Computed values

Q: What does MEAM (force field) give for L12 PdCu<sub>3</sub> (Pm-3m, cubic) (under 1.5 GPa)?
A: The frequency of the lowest Γ-point optical mode (negative values denote imaginary frequencies) is 127.6 cm^-1.

Q: What does HSE06 give for Ag1 Ba2 F1 O2 (R-3m, rhombohedral)?
A: The frequency of the lowest Γ-point optical mode (negative values denote imaginary frequencies) is 41.24 cm^-1.

Q: What does PET-MAD-S 1.6 (machine-learned potential) give for TiPb (Cmcm)?
A: The frequency of the lowest Γ-point optical mode (negative values denote imaginary frequencies) is 69.92 cm^-1.

Task: estimate the CAM-B3LYP result for Al1 In1 La2 O6 (R-3, rhombohedral).
Answer: frequency of the lowest Γ-point optical mode (negative values denote imaginary frequencies) 49.52 cm^-1

Q: What does r2SCAN give for Al1 As4 Ga1 In2 (P3m1, trigonal) (lattice parameters set to In<sub>2</sub>GaAlP<sub>4</sub> values)?
A: The frequency of the lowest Γ-point optical mode (negative values denote imaginary frequencies) is 26.96 cm^-1.

Task: estimate the PET-OMAD-S (machine-learned potential) result for MoPt2-type VNi<sub>2</sub> (+3% strain applied along the [001] axis).
Answer: frequency of the lowest Γ-point optical mode (negative values denote imaginary frequencies) 191.8 cm^-1

Task: estimate the MEAM (force field) result for hcp Ti (+1% strain applied along the [11-20] axis).
Answer: frequency of the lowest Γ-point optical mode (negative values denote imaginary frequencies) 170.9 cm^-1

Task: estimate the PBEsol result for Al4 C1 O4 (Cmc2<sub>1</sub>, orthorhombic).
Answer: frequency of the lowest Γ-point optical mode (negative values denote imaginary frequencies) 150.5 cm^-1

Task: estimate the HSE06 result for Co1 Mo2 Rh1 (Pmmm, orthorhombic).
Answer: frequency of the lowest Γ-point optical mode (negative values denote imaginary frequencies) 142.1 cm^-1

Q: What does SevenNet-l3i5 (machine-learned potential) give for Ac1 Rb2 Te4 Y1 (P2/m, monoclinic)?
A: The frequency of the lowest Γ-point optical mode (negative values denote imaginary frequencies) is 26.09 cm^-1.

Q: What does r2SCAN give for In1 N6 Sc2 Y3 (C2/m, monoclinic) (+1.2% strain applied along the [010] axis)?
A: The frequency of the lowest Γ-point optical mode (negative values denote imaginary frequencies) is -61.12 cm^-1.

Q: What does r2SCAN give for Cu1 Hf1 Sc2 (P4/mmm, tetragonal) (-0.5% strain applied along the [001] axis)?
A: The frequency of the lowest Γ-point optical mode (negative values denote imaginary frequencies) is 103.0 cm^-1.

Q: What does PBEsol give for monoclinic AlNbO<sub>4</sub> (+1.5% strain applied along the [010] axis)?
A: The frequency of the lowest Γ-point optical mode (negative values denote imaginary frequencies) is 112.5 cm^-1, the relative permittivity ε<sub>r</sub> (electronic contribution, averaged over directions) is 4.202 and the n<sub>∞</sub> (orientational average) is 2.050.

Task: estimate the r2SCAN result for Sc1 Y1 Zn2 (Fm-3m, cubic).
Answer: frequency of the lowest Γ-point optical mode (negative values denote imaginary frequencies) 111.0 cm^-1, electron-phonon coupling strength λ 0.433 and electronic MFP λ<sub>e</sub> (T = 300 K) 3.736 nm

Q: What does r2SCAN give for Pb2 Rh1 (Fm-3m, cubic)?
A: The frequency of the lowest Γ-point optical mode (negative values denote imaginary frequencies) is 98.52 cm^-1.

Q: What does optPBE-vdW give for Al2 Ga1 N4 Y1 (Pmm2, orthorhombic)?
A: The frequency of the lowest Γ-point optical mode (negative values denote imaginary frequencies) is 126.4 cm^-1.